DFT results

* gaseous WF5(NCO), name: pentafluoro(isocyanato)tungsten: ωB97M-V//ωB97X-D3(BJ) N 2p share of the orbital emptied by vertical ionization 55 %, O 2p share of the orbital emptied by vertical ionization 31 %, F 2p share of the orbital emptied by vertical ionization 9 %, root-mean-square radius of the orbital emptied by vertical ionization 1.7 Å
* additional potassium atom in the amorphous AlN matrix, net charge +1, mean of per-cell minimum-energy sites: DFT-r2SCAN (remark: this method missed its lab check; a learned potential made the glass) distance from K to its nearest atom 2.52 Å
* quartz (silicon(IV) oxide) (space group P3_221), H_i–O_i, spin-1/2 center with charge 0 and roughly C1 symmetry: DFT-HSE06 net spin on all the H atoms 0.01 electrons, net spin on all the O atoms 1.00 electrons, net spin on all the Si atoms -0.01 electrons
* AlN(10-10), with one F on each top Al and one H on each top N, after replacing 4.3 N per nm² by 3 F each, A = 0.93 nm² per surface cell: RPBE//r2SCAN+rVV10 (remark: a rebuilt layer, which a real surface needn't reach) shift of the vacuum level from the unmodified surface (against the potential deep in the slab) -2.05 eV
* reaction cyclo[C(CH2CH3)CH2CH2CHCH]* → EtCpH* + H* on Ni(111), EtCpH: 1-ethylcyclopentadiene: rev-vdW-DF2 C-H distance in the transition state (breaking bond) 1.42 Å, magnitude of the transition state's imaginary frequency (rigid slab) 677 cm-1, net Bader charge on the adsorbate in the transition state -0.31 e, zero-point correction to the forward barrier -0.14 eV
* H12Si108 model of a-Si:H with 10% H, reaction Si-Si + HF → Si-F + H-Si of one molecule with one Si-Si bond, at one 2.37 Å bond picked as typical, with the attacked Si bonded to 4 Si, and the leaving Si to 4 Si at angles of 90°, 96° and 116° to the bond, in the product: r2SCAN+rVV10 (remark: a learned potential made the glass) distance from the attacked Si to the leaving Si 3.58 Å, distance from the attacked Si to the molecule's F 1.66 Å, distance from the molecule's F to the transferred H 3.95 Å, distance from the leaving Si to the transferred H 1.50 Å
* wurtzite AlN co-doped with Ca (8.33% of cation sites) and Hf (8.33% of cation sites), (0001) layer biaxially strained by -2%, one Al40Ca4Hf4N48 quasirandom cell, no configurational averaging: r2SCAN+rVV10 volume per cation site 21.85 Å³, c/a ratio 1.632, mean internal parameter u 0.3796, mean in-plane stress (positive if tensile) -8.1 GPa
* reaction Ti(N(CH3)2)2* + H* → Ti(N(CH3)2)* + HN(CH3)2* on Si-terminated C54-TiSi2(111): harmonic transition-state theory on optB88-vdW//rev-vdW-DF2 (remark: the same calculation in rev-vdW-DF2 missed its lab check on barriers; the saddle is only one stage's, and another may be higher; DFT didn't follow the whole path) log10 of the forward rate constant in s⁻¹ (200 °C, per site at unit coverages) 2.7, log10 of the forward rate constant in s⁻¹ (300 °C, per site at unit coverages) 4.7, log10 of the forward rate constant in s⁻¹ (400 °C, per site at unit coverages) 6.1, log10 of the backward rate constant in s⁻¹ (300 °C, per site at unit coverages) 5.8
* the aqueous conversion of [WO2(C2H4O2)2(OH)2] (distorted octahedral, singlet, ligand bound by 2 carboxyl O, protonated at carboxyl O ×2) to [WO(C2H3O2)(C2H4O2)(OH)3] (octahedral, singlet, ligand bound by 2 carboxyl O, protonated at carboxyl O), balanced by liquid water; ligand, in any protonation state: acetate: PBE0-D3(BJ)/SMD//B3LYP-D4 with no outer waters (remark: not checked against measurements) standard Gibbs energy change at 25 °C 8.2 kJ/mol
* SiH4 adsorbed on chlorinated α-Al2O3(0001), with 5.1 terminal Cl and 5.1 bridging OH per nm², intact molecule, surface coverage 0.73 nm^-2: r2SCAN+rVV10 deformation energy of the surface 0.12 eV, deformation energy of the adsorbate 0.01 eV, interaction energy of the deformed adsorbate and surface -0.32 eV, nonlocal dispersion term of the adsorption energy -0.18 eV, zero-point energy change on adsorption 0.06 eV, highest harmonic wavenumber of the adsorbate 2269 cm-1
* Ir_6 cluster on an h-BN monolayer, minimum-energy configuration found, non-reacted with the surface: HSE06+D3(BJ)//r2SCAN+rVV10 (remark: the same calculation in r2SCAN+rVV10 missed its lab check) binding energy per atom against isolated adatoms (positive if bound) 3.06 eV, binding energy per atom against free atoms (positive if bound) 3.84 eV, energy to split into adsorbed clusters of 4 and 2 atoms 5.04 eV
* gas-phase reaction PtF2 → PtF + F: a collision-limit estimate on r2SCAN-D4//PBE0-D3(BJ) (remark: not checked against measurements; spin-orbit coupling is treated only roughly; the program warned about an electronic state) log10 of an upper bound on the high-pressure rate constant in s⁻¹ (200 °C) -35.8, log10 of an upper bound on the high-pressure rate constant in s⁻¹ (300 °C) -26.6, log10 of an upper bound on the high-pressure rate constant in s⁻¹ (400 °C) -20.1
* Mg3Co2Ga7 (space group C2/c), r2SCAN structure, axes a < c < b: r2SCAN + SOC product ρλ of resistivity and mean free path (constant mean free path, from the conductivity's mean over directions) 20.9 ×10⁻¹⁶ Ω m²
* the gas-phase ion-pair formation e⁻ + AlMe2(O2CH) → AlMe(O2CH)⁺ + CH3⁻ + e⁻: PBE0-D3(BJ)//ωB97X-D3(BJ) (remark: not checked against measurements) thermochemical threshold energy at 0 K 10.02 eV
* elemental silicon, Sn_Si–C_i, charge +1, spin 1/2, about Cs symmetry, nucleus: Si with 1 C at 1.83 Å, 3 Si at 2.33 to 2.65 Å and 1 Sn at 2.70 Å, 1.83 Å from the atom with the most spin: r2SCAN on HSE06 geometries (remark: sensitive to the k-mesh) net spin on the atom (in its Voronoi cell) 0.007 electrons
* gas-phase dissociative ionization e⁻ + Htriaz → triaz + H⁺ + 2 e⁻, parent molecule: 1,3-diisopropyltriazene, triaz: the neutral radical of the 1,3-diisopropyltriazenido ligand: r2SCAN-D4//ωB97X-D3(BJ) thermochemical threshold energy at 0 K 17.17 eV
* amorphous phase of In-Ga-Zn-O with 5:1:6 cation stoichiometry, In atom (bonded to 5 O; 3.99 Å from the defect) at interstitial H (charge +1; as a hydroxyl; nearest metals Zn at 2.5 Å, In at 2.5 Å, Ga at 2.6 Å, Zn at 2.7 Å and Zn at 3.0 Å): DFT-r2SCAN (remark: not checked against measurements; a learned potential made the glass; includes a lasting rearrangement of the glass; without the cell's charged background, about 0.2 eV higher per unit of positive charge; with the core hole its sign may differ) initial-state In 1s binding-energy shift (relative to its element's mean in the defect-free film) 0.12 eV, initial-state In 1s binding-energy shift (relative to the same atom without the defect) 0.12 eV
* threefold-coordinated Si atom (Si_3≡Si•) near the interface of HfO2/SiO2 on Si(001), 0.6 Å into the Si from interface 4, the lower (001) face of Si against SiO2, total charge 0, reaction: Si-H → H in one of that atom's back bonds: DFT-r2SCAN (remark: one path at one site in one model; only H's modes are counted; the same calculation in HSE06 missed its lab check) zero-point correction to the forward barrier (with hydrogen) -0.055 eV, zero-point correction to the forward barrier (with deuterium) -0.039 eV, zero-point correction to the reverse barrier (with hydrogen) -0.020 eV, zero-point correction to the reverse barrier (with deuterium) -0.014 eV, zero-point correction to the reaction energy (with hydrogen) -0.035 eV, zero-point correction to the reaction energy (with deuterium) -0.025 eV
* *CH3CHC → *CH2CHC + *H on the N/Ti-terminated TiN(100) facet: optB88-vdW//rev-vdW-DF2 (remark: the same calculation in rev-vdW-DF2 missed its lab check) activation barrier from the adsorbed reactant 1.27 eV
* bulk SnO2 (P42/mnm) in which Se substitutes for 2.08 mol% of the O (dopant density 1.1×10²¹ cm⁻³), periodic array of neutral dopants, at the undoped r2SCAN lattice, site symmetry m, no spin-orbit coupling: HSE06 on r2SCAN geometries (remark: not checked against measurements; another form is close in energy, and other methods may prefer it) band velocity relative to the undoped band's (corrected for the array's band folding, conduction band, at the level that one electron per dopant would reach) 1, spectral weight kept by the unfolded band (conduction band, at the level that one electron per dopant would reach) 94 %, share of the band on Se (conduction band, at the level that one electron per dopant would reach) 2.0 %, share of the band on the replaced atom before doping (conduction band, at the level that one electron per dopant would reach) 0.9 %
* amorphous HfO2 surface bearing 6.7 OH groups per nm², reaction Ru(tmm)(CO)3 → Ru(tmm)(CO)2* + CO (Ru(tmm)(CO)3 = tricarbonyl(trimethylenemethane)ruthenium) at a full inhibitor layer of butylphosphonic acid (bound by BuPO3H2 + OH* → PC4H10O3* + H2O; 3.3 per nm²), less one molecule per cell,, at a gas pressure of 10 Pa, in a 1.19 nm² simulation cell: transition-state theory on optB88-vdW//r2SCAN+rVV10 (remark: not checked against measurements; an unconfirmed saddle; one patch of a glass that a learned potential made; with estimated vibrations) log10 of the net rate per site in s⁻¹, ignoring competing reactions (150 °C) -13.7, log10 of the net rate per site in s⁻¹, ignoring competing reactions (250 °C) -11.2, log10 of the net rate per site in s⁻¹, ignoring competing reactions (350 °C) -9.4
* gaseous Ru(tBu-amd)2(CO)2, tBu-amd: N,N'-di-tert-butylacetamidinato: PBE0-D3(BJ) dipole moment 2.65 D, HOMO energy -5.44 eV, calculated HOMO-LUMO gap 5.08 eV, zero-point energy 1629.2 kJ/mol, standard entropy at 298 K 861 J/(mol K), harmonic wavenumber of the strongest infrared band 2048 cm-1
* gaseous BMe3(NCMe)⁺, doublet, cation of: (acetonitrile)trimethylboron: ωB97X-D3(BJ) Hirshfeld charge on the B atom 0.19 e, least positive Hirshfeld charge on one methyl ligand 0.01 e, most positive Hirshfeld charge on one methyl ligand 0.26 e, Hirshfeld charge on the acetonitrile ligand 0.52 e, Hirshfeld spin population on the B atom 0.15, lowest Hirshfeld spin population on one methyl ligand 0.07
* interstitial Na solute atom in hydrogenated amorphous silicon carbonitride SiCN:H (21% H), charge state +1, EF at midgap, averaged over the lowest-energy site of each cell: r2SCAN+rVV10 on r2SCAN geometries (remark: not checked against measurements; the glass is a bond-switching model; the guest binds to a flaw of the glass in some cells; the glass settled further in some cells) solution energy (against bulk Na) -0.87 eV, solution energy (against a free Na atom) -2.00 eV
* pristine cobalt (0001) substrate, Ga atom (in CH3Ga; bonded to C, and to 3 Co of the surface) of reacted GaMe3 (split into CH3Ga (on Co) and 2 × CH3 (on Co)), surface concentration Γ = 1.19 nm⁻²: RPBE ΔSCF on r2SCAN+rVV10 geometries (remark: not checked against measurements; other products may be lower) core-level Ga 2p3/2 binding-energy shift (relative to Ga bonded to 3 C in gaseous GaMe3, after adding the adsorbate-free surface's work function) -1.92 eV
* an As vacancy near the interface of Al2O3 on cation-terminated In0.5Ga0.5As(001), 7.9 Å into the In0.5Ga0.5As from interface 2, the lower cation-terminated (001) face of In0.5Ga0.5As against Al2O3, at a site bonded to 2 Ga + 2 In: DFT-HSE06 (remark: one site in one model; one charge is only metastable; the defect moves or rebonds away from this site; not converged with the cell's size; this method missed its lab check) transition level above valence band of In0.5Ga0.5As (-1/-3) 1.05 eV, transition level below conduction band of In0.5Ga0.5As (-1/-3) -0.53 eV, transition level above valence band of amorphous Al2O3 (-1/-3) 2.94 eV, transition level below conduction band of amorphous Al2O3 (-1/-3) 2.50 eV
* Al8Mo3 (space group C2/m), randomly located molybdenum vacancy defects (V_Mo), 22% of Mo sites, equivalent to 6.1 per 100 total lattice sites: LDA on PBEsol geometries density of states at the Fermi level 0.25 states/(eV atom)
* polar orthorhombic (Pca21) ZrO2 with La on 6.25% of the cation sites and Ta on 6.25% of the cation sites, (001) film at +2% biaxial strain, one quasi-random Zr28La2Ta2O64 cell: DFT (LDA) (remark: not checked against measurements) mean static permittivity (at fixed strain) 28.9, static permittivity normal to the film (at fixed strain) 29.4, mean optical permittivity 5.52, static permittivity along the long axis a (at fixed strain) 24.0, static permittivity along b (at fixed strain) 33.1, static permittivity along the polar axis c (at fixed strain) 29.4
* gas-phase reaction [BeEt2]2 → 2 BeEt2: ωB97M(2)//PBE0-D3(BJ) (remark: not checked against measurements) dissociation enthalpy at 298 K 93.4 kJ/mol
* wurtzite AlN co-doped with Mg (8.33% of cation sites) and Si (8.33% of cation sites), (0001) layer biaxially strained by +3%, one Al40Mg4Si4N48 quasirandom cell, no configurational averaging: r2SCAN+rVV10 mean Bader charge of Al 2.50 e, mean Bader charge of Mg 1.70 e, mean Bader charge of Si 3.12 e, mean Bader charge of N -2.48 e
* Mo(110), with half a layer of O in threefold hollows (2×1), S atom (in SH; bonded to H, and to 3 Mo of the surface) of reacted H2S (split into SH (on Mo) and H (on Mo)), coverage 0.89 per nm²: r2SCAN ΔSCF on r2SCAN+rVV10 geometries (remark: not checked against measurements; other products may be lower) core-level S 2p3/2 binding-energy shift (relative to S bonded to 2 H in gaseous H2S, after adding the adsorbate-free surface's work function) -3.01 eV, initial-state part of the S 2p3/2 shift (relative to S bonded to 2 H in gaseous H2S, after adding the adsorbate-free surface's work function) 1.02 eV, final-state (screening) part of the S 2p3/2 shift (relative to S bonded to 2 H in gaseous H2S, after adding the adsorbate-free surface's work function) -4.03 eV
* electron-impact dissociative attachment of ZrOI gas forming ZrI and O⁻: ωB97M-V//ωB97X-D3(BJ) (remark: not checked against measurements; unsure, as CCSD(T) disagrees; a ground state's spin is unsure) thermochemical threshold energy at 0 K 6.32 eV